Simulation summary

reaction Co(EtCp)2* + H* → Co(EtCp)* + EtCpH* on Al/Co-terminated CoAl(110), EtCpH: 1-ethylcyclopentadiene; rev-vdW-DF2 (remark: DFT didn't follow the whole path); Co-C bond length in the transition state (breaking bond): 2.04 Å; C···H distance in the TS geometry (bond making): 3.17 Å; magnitude of the imaginary frequency at the transition state in the rigid-slab approximation: 42 cm-1; net charge on the adsorbate at the saddle point (Bader partitioning): -0.98 e; E_ZPE(TS) − E_ZPE(IS): -0.06 eV
reaction CoCp(CO)* → Co(Cp)* + CO* on Co/Si-terminated CoSi(100); rev-vdW-DF2; Co-C bond length in the transition state (breaking bond): 2.27 Å; magnitude of the imaginary frequency at the transition state in the rigid-slab approximation: 88 cm-1; net charge on the adsorbate at the saddle point (Bader partitioning): -0.61 e; E_ZPE(TS) − E_ZPE(IS): -0.03 eV